With RPBE//r2SCAN+rVV10, we obtain for the reaction PhNMe2 → C8H10N* + H* (by C-H scission; PhNMe2 = N,N-dimethylaniline) on bare Mo(110) (1.12 nm² cell) (remark: r2SCAN+rVV10 missed its lab check on barriers) a ΔE‡ (from the adsorbed state) of 1.01 eV and an apparent activation energy relative to the separated reactants of 0.05 eV. With HSE06 ΔSCF on r2SCAN geometries, we obtain for a Zn atom (with a share of the trapped electrons; neighbours O at 2.07, 2.12 and 2.16 Å; nearest metal Ga at 2.61 Å; 1.68 Å from the defect) at an O vacancy holding one H (charge -1; as H on metal; the missing O was bonded to 2 Ga and 1 Zn; nearest metals Ga at 1.6 Å, Zn at 1.7 Å, Ga at 2.1 Å, Ga at 3.1 Å and Zn at 3.5 Å) in amorphous InGaZnO4 quenched at 3 K/ps (remark: not checked against measurements; a learned potential made the glass; it may ionize in a larger cell; metals trap two of the electrons, and in HSE06 such forms are almost never as stable as charge +1; without the cell's charged background, about 0.2 eV higher per unit of positive charge) a core-electron binding energy shift ΔCEBE of Zn 2p from the Zn mean in the defect-free film of 0.03 eV. Calculations on the reaction O-ZrCl3* + H → O-ZrCl2* + HCl (ligand's removal by a hydrogen atom; following O-H* + ZrCl4 → O-ZrCl3* + HCl; the grafted Zr is bonded to one O and one OH of the surface) on α-cristobalite SiO2(101) with 4.9 single silanols per nm² (1.63 nm² cell) with r2SCAN+rVV10 (remark: no other adsorption site was searched) yield a vibrational zero-point contribution to the adsorption energy ΔE_ads in the pre-reaction complex of 0.02 eV. Calculations on the gas-phase reaction Te(SiH3)Cl → TeCl + SiH3 with ωB97M-V//PBE0-D3(BJ) (remark: spin-orbit coupling is treated only roughly) yield an enthalpy of bond dissociation at 298 K of 245.1 kJ/mol, a free energy change ΔG for the reaction at 298 K, 1 bar of 204 kJ/mol, a free energy change ΔG for the reaction at 500 K, 1 bar of 175 kJ/mol and a free energy change ΔG for the reaction at 700 K, 1 bar of 147 kJ/mol. With r2SCAN+rVV10, we obtain for a (001)-oriented ferroelectric KNbO3 film (P4mm) sandwiched between short-circuited nickel-terminated NiAl(001) electrodes (17 cation planes thick, ending in NbO2, CsCl-type NiAl strained to fit the film, abrupt single-domain model, at the interface that the polarization points toward) (remark: not checked against measurements) an interfacial separation (outermost film cations to first electrode plane) of 1.88 angstrom, a buckling of the interfacial electrode plane of 0.00 angstrom, an areal Bader charge density of the nearer half of the electrode of 0.73 e/nm², a mean O Bader charge (outermost O sites of the film) of -1.19 e and a signed distance from the film's outermost cation plane to its outermost oxygen atom (outward positive) of -0.03 angstrom. With r2SCAN+rVV10, we obtain for the anatase polymorph of TiO2 with 1 Nd and 1 Ta incorporated substitutionally at Ti sites for every 8 formula units (lowest arrangement found, stress-free, space group P1, the ideal anatase cell's axes a ≤ b) (remark: not checked against measurements; from finite fields, so perhaps 2-3% low) a clamped-ion permittivity ε∞,a of 5.49, a clamped-ion permittivity along the b axis of 5.41 and a high-frequency dielectric constant along c of 5.02. With ωB97M-V//ωB97X-D3(BJ), we obtain for electron-impact cracking of CF3CH2CHF2 gas to CF3CH2CHF⁺ + F + 2e⁻ (parent molecule: 1,1,1,3,3-pentafluoropropane) a thermodynamic energy threshold E_thr at 0 K of 13.50 eV. Calculations on the reaction Ta(NH3)Cp(CO)* → Ta(NH2)Cp(CO)* + H* on N-terminated ε-TaN(10-11) with RPBE//rev-vdW-DF2 (remark: this method puts whole depositions too far uphill) yield a ΔE_rxn (species adsorbed separately) of -1.95 eV. Calculations on Al(CH3)2I/Cu(111) with rev-vdW-DF2 (remark: this method missed its lab check on binding energies) yield an adsorption free energy in the harmonic approximation at 200 °C and 10 Pa of -0.34 eV, an adsorption free energy in the harmonic approximation at 300 °C and 10 Pa of -0.08 eV and an adsorption free energy in the harmonic approximation at 400 °C and 10 Pa of 0.18 eV. With r2SCAN+rVV10, we obtain for S/NiAl(110) with 8.7 S atoms nm⁻² adsorbed on the originally clean surface (0.92 nm² cell) (remark: a rebuilt layer, which a real surface needn't reach; from a provisional projection) an initial mean ICOHP of intact Al–Ni backbonds, surface Al later bonded to 1 added S of -1.41 eV and a post-modification mean ICOHP of surviving back bonds to Ni at surface Al bonded to 1 added S of -1.33 eV. Calculations on SiH2Cl adsorbed on Si-terminated IrSi(011) (axes b < a < c) with rev-vdW-DF2 yield a net charge of the adsorbed species by Bader analysis of 0.39 e, a work function shift on adsorption at 1 adsorbate per 1.57 nm² of -0.17 eV and a harmonic ν_max of the adsorbate of 2167 cm^-1. Calculations on vacancy-mediated migration of Pt in HfN [No. 225] (on Hf's site, paired with a vacancy of Hf) with RPBE on r2SCAN geometries (remark: not checked against measurements; activation energies built on it missed their lab check) yield a 3D migration barrier of 3.32 eV and a highest saddle-point energy for solute jumps, relative to the most stable solute–vacancy pair of 3.32 eV. With r2SCAN, we obtain for an O atom (of a hydroxyl; neighbours Zn at 2.01 Å (which has 4 O), Ga at 2.03 Å (4 O); H at 0.984 Å; 0.98 Å from the defect) at interstitial H (charge -1; as a hydroxyl; nearest metals Zn at 2.6 Å, Ga at 2.6 Å, Ga at 2.7 Å, In at 3.3 Å and In at 3.3 Å) in amorphous oxide with a metal composition of In:Ga:Zn = 1:3:2 (remark: not checked against measurements; a learned potential made the glass; metals trap two of the electrons, and in HSE06 such forms are almost never as stable as charge +1; without the cell's charged background, about 0.2 eV higher per unit of positive charge; with the core hole its sign may differ) an initial-state ΔBE(O 1s) vs. the O mean in the defect-free film of 0.59 eV and a ΔEB(O 1s, initial state) with respect to the same site in the defect-free cell of 0.64 eV. Calculations on gaseous PMe2Ph⁺ (doublet, cation of: dimethyl(phenyl)phosphine) with ωB97X-D3(BJ) yield a shortest centre–ligand P–C bond distance of 1.750 angstrom, a longest centre–ligand distance r_max(P–C) of 1.795 angstrom, a smallest ∠(C–P–C) of 112 ° and a max. bond angle C-P-C of 114 °. With r2SCAN ΔSCF, we obtain for an O atom (neighbours Zn at 1.89 Å (which has 4 O), Zn at 1.94 Å (4 O), Zn at 1.98 Å (4 O), Zn at 2.08 Å (4 O)) in amorphous In-Zn-O with In:Zn = 1:3 (defect-free, quenched sample 2) (remark: not checked against measurements; a learned potential made the glass) a core-electron binding energy shift ΔCEBE of O 1s from the O mean in the defect-free film of 0.53 eV. With scalar-relativistic MP2, we obtain for a single gas-phase pair of neutral C and Sc atoms (lowest electronic state found, relative to the separate atoms) (remark: not checked against measurements) an E_int at R = 0.8 Å of 61.65 eV, an E_int at R = 0.9 Å of 34.50 eV, an E_int at R = 1 Å of 18.82 eV, an E_int at R = 1.1 Å of 9.811 eV, an E_int at R = 1.2 Å of 4.534 eV and an E_int at R = 1.3 Å of 1.303 eV. With ωB97M-V//ωB97X-D3(BJ), we obtain for the gas-phase dissociation AuMe(PH3) → Au(PH3) + CH3 (remark: not checked against measurements) a 0 K bond dissociation energy of 3.23 eV. With PBE0-D3(BJ)//ωB97X-D3(BJ), we obtain for gaseous La(iPrCp) (name: (isopropylcyclopentadienyl)lanthanum) (remark: not checked against measurements; a ground state's spin is unsure; not a one-electron transition, so may not be a spectrum's first strong band) a VIE of 4.76 eV. Calculations on a surface Rh atom (bonded to 9 Rh, and to W of the adsorbate; 0.1 Å above the adsorbate-free surface's top heavy atom) beside intact adsorbed WF6 on clean Rh(111) surface (coverage 1.01 per nm²) with r2SCAN on r2SCAN+rVV10 geometries yield a Q_Bader of Rh (ground state) of -0.29 e and a Bader charge on core-ionised Rh, counting the hole's positive charge of -0.37 e. Calculations on the asymmetric (-5 -3 4)/(-3 2 1) grain boundary (misorientation 31°) in θ-CuAl2 decorated with C interstitials (site ranked 2 of 95 from the most stable by a learned potential, 0.91 solute atoms per nm²) with r2SCAN + Landauer transport (remark: this method missed its lab check on pure metals' clean boundaries) yield a solute contribution to the specific grain boundary resistance of 0.063 fΩ m², a Sharvin-corrected specific resistance of 1.06 fΩ m², a mean electron reflection probability for incidence from the (-5 -3 4) grain of 50.9 %, a mean electron reflection probability for incidence from the (-3 2 1) grain of 49.4 % and an areal Landauer conductance of 0.4722 ×10¹⁵ S/m². Calculations on an In atom (neighbours O at 2.12, 2.14, 2.15 and 2.31 Å; nearest metal Ga at 3.00 Å; 2.0 Å from the defect) with the most spin in its sphere at an O vacancy (charge +1; the missing O was bonded to 1 In and 3 Ga; nearest metals In at 2.0 Å, Ga at 2.1 Å, Ga at 2.2 Å, Ga at 2.4 Å and Ga at 3.1 Å) in amorphous In-Ga oxide (In:Ga = 1:2) with HSE06 on r2SCAN geometries (remark: not checked against measurements; a learned potential made the glass; this method's Ga and In couplings were 30 to 70% too small in two measured radicals; the isotropic part lacks core polarization; this form is never the stable one in HSE06) yield an A_iso(¹¹⁵In) of 5093 MHz, a ¹¹⁵In hyperfine coupling tensor principal component (smallest in magnitude) of 5022 MHz, a ¹¹⁵In hyperfine coupling tensor principal component (intermediate in magnitude) of 5027 MHz and a strongest principal hyperfine coupling to the indium-115 nucleus of 5230 MHz. With ωB97M-V//ωB97X-D3(BJ), we obtain for the gas-phase dissociative ionization e⁻ + SnCl2(NEt2) → SnCl2⁺ + NEt2 + 2 e⁻ (remark: not checked against measurements) a thermodynamic energy threshold E_thr at 0 K of 10.99 eV. With B2GP-PLYP-D3(BJ)//ωB97X-D3(BJ), we obtain for gaseous Ru(Me-amd) (name: (N,N'-dimethylacetamidinato)ruthenium) (remark: not checked against measurements; a ground state's spin is unsure; not a one-electron transition, so may not be a spectrum's first strong band) a VIE of 6.34 eV. Calculations on the gas-phase reaction Mo(OtBu)6 + H2O → Mo(OH)(OtBu)5 + tBuOH with PBE0-D3(BJ) (remark: not checked against measurements) yield a reaction enthalpy at 298 K of -1.4 kJ/mol and an entropy change of the reaction at 298 K and 1 bar of 47 J/(mol K).